Simulation summary

r²SCAN predicts that NaLi3GeO4 [I4/m] has a density of 3.14 g/cm³ and a cohesive energy of 4.42 eV/atom.

r²SCAN predicts that the (131) Ti3ZnO surface [Cmcm] has a surface energy of 2.04 J/m².

r2SCAN, against HSE06's band edges gives Zn(i) in LuAP (lutetium orthoaluminate) a defect's donor level, below the conduction-band bottom of 2.71 eV, a defect's acceptor level, above the valence-band top of 6.51 eV and a defect's deepest level, from the nearer band edge of 2.71 eV.

r²SCAN gives YRh3As2 [C2/m] a volume of 16.7 Å³ per atom.